Simulation summary

Formula	Space group	Theory	Remark	Result
MgZr<sub>2</sub>O<sub>5</sub>	Cmcm, No. 63	DFT (PBEsol)	doubtful	hole mass (harmonic mean over directions) 1.150 m_e
CaCu2GeS4	I222	PBEsol+D3(BJ)	-	hole mass (harmonic mean over directions) 0.831 m_e
Ga4C2SSe	I-4	r2SCAN meta-GGA	-	hole mass (harmonic mean over directions) 0.304 m_e
LiNbIrGa	F-43m, No. 216	TASK	-	hole mass (harmonic mean over directions) 0.268 m_e
AsTeF	P6<sub>3</sub>mc, No. 186	r2SCAN meta-GGA	-	hole mass (harmonic mean over directions) 0.710 m_e
NaAlSiSe<sub>4</sub>	I-4, No. 82	r²SCAN+D3(BJ)+SOC	-	hole mass (harmonic mean over directions) 1.159 m_e
Ga<sub>2</sub>AlPSb<sub>2</sub>	I-4m2, No. 119	DFT (PBEsol)	-	hole mass (harmonic mean over directions) 0.113 m_e
ZrSiC<sub>2</sub>	R3m, No. 160	DFT (PBEsol)	-	hole mass (harmonic mean over directions) 0.774 m_e
rhombohedral AlScZn$_3$S$_6$	#160	LDA+U	-	hole mass (harmonic mean over directions) 1.145 m_e
MgZn3Se4	P-4m2	r²SCAN+D3(BJ)	-	hole mass (harmonic mean over directions) 0.354 m_e
BaMgSO	Cmcm, No. 63	DFT (PBEsol)	-	hole mass (harmonic mean over directions) 0.748 m_e; highest zone-centre vibration of the computed cell 662.1 cm⁻¹
SrMgZn<sub>2</sub>H<sub>4</sub>F<sub>4</sub>	Cmmm, No. 65	r2SCAN meta-GGA	-	hole mass (harmonic mean over directions) 1.683 m_e; highest zone-centre vibration of the computed cell 1812 cm⁻¹
BaCa<sub>3</sub>Se<sub>4</sub>	P4/mmm, No. 123	r2SCAN meta-GGA	-	hole mass (harmonic mean over directions) 0.451 m_e
Hf2Sn3S10	P-3m1	rVV10	-	hole mass (harmonic mean over directions) 0.759 m_e; shear modulus (Hill average) 22.39 GPa; Young's modulus (Hill average) 56.04 GPa; elastic constant C11 125.5 GPa; elastic constant C12 30.75 GPa
Ba2AlGa3Se8	Pm	r2SCAN meta-GGA	-	hole mass (harmonic mean over directions) 0.832 m_e; highest zone-centre vibration of the computed cell 388.8 cm⁻¹; energy of mixing from BaGa2Se4 and BaAl2Se4 in the Cccm structure 0.883 meV/atom
Zn2SeTe	I-42d	vdW-DF-cx	-	hole mass (harmonic mean over directions) 0.216 m_e